Calculated properties

Task: estimate the r2SCAN+rVV10 with HSE06 band edges result for Hg on Zn's site in HgZnSe2 [Pna21] (in the growth that favours it most).
Answer: formation energy with Fermi level in mid gap 0.19 eV

Q: What does r2SCAN+rVV10 with HSE06 band edges give for H in an interstitial position in Ge2SiAs3 [#12] (in the growth that favours it most)?
A: The formation energy with Fermi level in mid gap is 1.78 eV.

Task: estimate the r2SCAN with HSE06 band edges result for Bi vacancy in BiRhO3 [Pnma] (in the growth that favours it most) (remark: further charges may be stable).
Answer: formation energy with Fermi level in mid gap 2.23 eV

Task: estimate the r2SCAN+rVV10 with HSE06 band edges result for a Zr atom occupying a Hf lattice site in hafnium disulfide (HfS2) [#166] (in the growth that favours it most).
Answer: formation energy with Fermi level in mid gap 0.07 eV

Q: What does r2SCAN with HSE06 band edges give for a Li atom occupying a Mg lattice site in SrMgB2O5 [#14] (in the growth that favours it most) (remark: further charges may be stable)?
A: The formation energy with Fermi level in mid gap is 0.06 eV.

Task: estimate the r2SCAN with HSE06 band edges result for Zn on Li's site in Li2O [Pnma] (site 4c at 0.14 0.25 0.58, in the growth that favours it most).
Answer: formation energy with Fermi level in mid gap 2.13 eV

Q: What does r2SCAN with HSE06 band edges give for Si vacancy in Cu2HgSiTe2S2 [C2] (in the growth that favours it most)?
A: The formation energy with Fermi level in mid gap is 2.11 eV.

Q: What does r2SCAN with HSE06 band edges give for Ga on Sn's site in SnS2 [Fd-3m] (in the growth that favours it most)?
A: The formation energy with Fermi level in mid gap is 1.17 eV.